DFT results

Compound; Space group; Theory; Sc 3d partial density of states at the Fermi level per eV per Sc atom; Pd 4d partial density of states at the Fermi level per eV per Pd atom; Al 3p partial density of states at the Fermi level per eV per Al atom
Sc3Pd2Al3; P-62m; r²SCAN; 0.84; 0.12; 0.46